DFT results

vdW-DF-cx gives the Rh2B (010) surface (Pnma) (3.8-Å-thick slab) (remark: doubtful: it includes the strain energy of another functional's geometry) a surface energy per unit area of 2.37 J/m2.

WC gives the Zn2SeTe (110) surface (I-42d) (6.2-Å-thick slab) (remark: doubtful: it includes the strain energy of another functional's geometry) a surface energy per unit area of 0.45 J/m2.

DFT-r2SCAN gives the PdNi (001) surface (C2/m) (8.6-Å-thick slab) (remark: doubtful: it includes the strain energy of another functional's geometry) a surface energy per unit area of 1.82 J/m2.

LAK predicts that the beta-potassium borohydride (100) surface (11.6-Å-thick slab) (remark: doubtful: it includes the strain energy of another functional's geometry) has a surface energy per unit area of 0.29 J/m2.

r2SCAN+SOC gives the TaW5 (110) surface (C2/m) (9.0-Å-thick slab) (remark: doubtful: it includes the strain energy of another functional's geometry) a surface energy per unit area of 4.03 J/m2.

DFT-r2SCAN gives the SrCuGaN (100) surface (P4/nmm) (11.2-Å-thick slab) a surface energy per unit area of 1.01 J/m2.

HISS+SOC gives the RbIF (101) surface (I4/mmm) (8.1-Å-thick slab) (remark: doubtful: it includes the strain energy of another functional's geometry) a surface energy per unit area of 0.13 J/m2.

DFT-HSE06 gives the (11-20) surface of Ta3W3Mo (R3m) (6.8 Å film) (remark: doubtful: it includes the strain energy of another functional's geometry) a surface energy per unit area of 3.30 J/m2.

DFT-PBEsol predicts that the Pt4AgZn5 (101) surface (P4/mmm) (8.4-Å-thick slab) has a surface energy per unit area of 1.79 J/m2.

PBEsol+U gives the (100) surface of ZnTe (Pmmn) (8.6 Å film) (remark: doubtful: it includes the strain energy of another functional's geometry) a surface energy per unit area of 0.30 J/m2. Measurements on ZnTe (F-43m) find a surface energy of 0.56 J/m² ((110) face, fracture energy, fracture experiments).

HSEsol predicts that the (101) surface of Pt4NiAu (P4/mmm) (10.7 Å film) (remark: doubtful: it includes the strain energy of another functional's geometry) has a surface energy per unit area of 1.84 J/m2.

DFT-HSE06 gives the (100) surface of Lu2TlF7 (Cmmm) (6.9 Å film) a surface energy per unit area of 0.36 J/m2.

r2SCAN+D3(BJ) predicts that the KMgSbCl6 (11-20) surface (P312) (10.0-Å-thick slab) has a surface energy per unit area of 0.26 J/m2.

DFT-r2SCAN predicts that the RhPdZnAl (110) surface (P4mm) (4.3-Å-thick slab) has a surface energy per unit area of 1.73 J/m2.

SevenNet-0 (machine-learned potential) predicts that the Sc2Pt2Ga3Al (010) surface (Cm) (4.2-Å-thick slab) has a surface energy per unit area of 1.21 J/m2.

DFT-PBEsol predicts that the (010) surface of KNa2P (Pmmn) (16.0 Å film) has a surface energy per unit area of 0.33 J/m2.

DFT-r2SCAN predicts that the Cd2Hg3STe4 (010) surface (Cm) (6.8-Å-thick slab) has a surface energy per unit area of 0.22 J/m2.

r2SCAN+SOC predicts that the (100) surface of Mg3ZnGa4 (Immm) (6.0 Å film) (remark: doubtful: it includes the strain energy of another functional's geometry) has a surface energy per unit area of 0.64 J/m2.

DFT-r2SCAN gives the (11-20) surface of Ta2TiSiC4 (P3m1) (6.5 Å film) a surface energy per unit area of 2.08 J/m2.

DFT-r2SCAN predicts that the (010) surface of RbGaP (C2/m) (7.9 Å film) has a surface energy per unit area of 0.40 J/m2.

DFT-HSE06 gives the Al2PSb (11-20) surface (R3m) (10.3-Å-thick slab) a surface energy per unit area of 0.60 J/m2.

DFT-r2SCAN predicts that the FePd6Zn5 (100) surface (C2/m) (13.0-Å-thick slab) has a surface energy per unit area of 1.33 J/m2.

DFT (LDA) gives the (100) surface of Ir3Zn (Imm2) (6.8 Å film) (remark: doubtful: it includes the strain energy of another functional's geometry) a surface energy per unit area of 3.52 J/m2.

DFT-PBEsol predicts that the (10-10) surface of ReB2-type WB2 (P63/mmc) (5.0 Å film) has a surface energy per unit area of 3.10 J/m2.

optB88-vdW gives the ZrTa2WC4 (11-20) surface (R3m) (7.9-Å-thick slab) (remark: doubtful: it includes the strain energy of another functional's geometry) a surface energy per unit area of 3.31 J/m2.

DFT-r2SCAN gives the Pd8CuGe2 (001) surface (Immm) (11.5-Å-thick slab) a surface energy per unit area of 1.46 J/m2.

HSEsol gives the (001) surface of CsAlSe2 (C2/c) (22.2 Å film) (remark: doubtful: it includes the strain energy of another functional's geometry) a surface energy per unit area of 0.45 J/m2.

TM gives the MgVRu2 (110) surface (P4/mmm) (8.4-Å-thick slab) (remark: doubtful: it includes the strain energy of another functional's geometry) a surface energy per unit area of 2.69 J/m2.

CHGNet 0.3.0 (machine-learned potential) gives the Hf3Si2 (101) surface (P4/mbm) (9.6-Å-thick slab) a surface energy per unit area of 1.60 J/m2.

r2SCAN+SOC predicts that the BaRhPt2Ga4 (10-10) surface (R-3m) (6.1-Å-thick slab) (remark: doubtful: it includes the strain energy of another functional's geometry) has a surface energy per unit area of 1.17 J/m2.

DFT-PBEsol gives the calcium hexafluorotitanate (001) surface (Fm-3m) (4.1-Å-thick slab) a surface energy per unit area of 0.35 J/m2.

HSEsol predicts that the Sc3Zn2Ga (110) surface (P4/mmm) (4.7-Å-thick slab) (remark: doubtful: it includes the strain energy of another functional's geometry) has a surface energy per unit area of 1.52 J/m2.